First-principles data

In4AgAs3 (space group P-3m1) / r²SCAN+rVV10 / magnetic moment per atom: 0.00 Bohr magnetons per atom
ZrTaCo2 (space group Cmcm) / PBEsol / enthalpy of formation: -0.29 eV atom⁻¹
Y4Ge (space group P-1) / r2SCAN / enthalpy of formation: -0.44 eV atom⁻¹
CuIrO2 (space group P-1) / r2SCAN / density: 10.85 g/cc / signed distance to the hull of all other phases (positive above): 106 meV per atom / crystal binding energy relative to isolated atoms: 4.81 eV atom⁻¹ / Fermi-level density of states: 0.48 per eV per atom
IrNiCl5 (space group Fddd) / r²SCAN+U+rVV10 / density: 4.75 g/cc / signed distance to the hull of all other phases (positive above): 24 meV per atom
BaIn2Ge2As2 (space group P-3m1) / HSE06 with spin-orbit coupling / E_inv (HSE06, negative for inverted bands): -0.26 eV
ScSiO3 (space group P2_1/c) / r2SCAN / mean atomic volume: 11.8 Å³ per atom
SiB2O5 (space group Pbam) / r2SCAN / density: 3.55 g/cc / signed distance to the hull of all other phases (positive above): 146 meV per atom / crystal binding energy relative to isolated atoms: 6.48 eV atom⁻¹
Sb4Si2Te3 (space group P-3m1) / r²SCAN+D4 / density: 5.54 g/cc / Fermi-level density of states: 0.004 per eV per atom
Mn2BaN2 (space group C2/c) / HSE06 / theoretical band gap: 1.81 eV
Hf2GaLaO6 (space group Pmc2_1) / r2SCAN / enthalpy of formation: -3.29 eV atom⁻¹
RuP (space group Pnma) / r²SCAN+rVV10 / −ΔE_rxn for O2 uptake: 5.19 eV per molecule / first-step O2 uptake by mass: 10.1 %
ZnTa (space group Pmna) / r2SCAN / theoretical band gap: 0.00 eV
LiTiHF6 (space group C2/c) / HSEsol / magnetic moment per atom: 0.00 Bohr magnetons per atom
BaPdAl2O5 (space group C2) / HSE06 / theoretical band gap: 2.31 eV
Al5PdCu4O10 (space group C2/m) / r2SCAN / density: 5.44 g/cc / signed distance to the hull of all other phases (positive above): 19 meV per atom / crystal binding energy relative to isolated atoms: 5.56 eV atom⁻¹ / Fermi-level density of states: 0.12 per eV per atom
TaTi2N2 (space group R-3m) / r2SCAN / magnetic moment per atom: 0.00 Bohr magnetons per atom
Bi2SnBe (space group P-1) / r²SCAN+rVV10 / enthalpy of formation: 0.08 eV atom⁻¹
TlV4LiC42S8 (space group P3), (0001) face / PBEsol / surface energy σ: 0.01 J m⁻²
CuWO4 (copper(II) tungstate) (space group I4_1/a) / r²SCAN+U / enthalpy of formation: -1.64 eV atom⁻¹; vs experiment: CuWO4 (P-1): formation enthalpy -1105 kJ/mol (298 K)
PBrCl4 (space group P4/nmm) / HSE06 / theoretical smallest valence-to-conduction band separation at the same k-point: 3.50 eV
ScFe3O6 (space group C2/c) / r²SCAN+U / magnetic moment per atom: 0.00 Bohr magnetons per atom
AgMg3Sb3 (space group P3m1) / r²SCAN+rVV10 / mean atomic volume: 25.1 Å³ per atom
Bi4OTe3IF3 (space group P3m1) / r²SCAN with spin-orbit coupling / r²SCAN spin-splitting energy ΔE at the VBM: 203 meV / r2SCAN k-linear spin-splitting coefficient at the VBM: 0.04 eV Å / Rashba character of the spin texture around the valence band maximum in r²SCAN: 0.00 % / r2SCAN spin splitting at the conduction band minimum: 766 meV / r2SCAN VBM valley splitting: 0.000 meV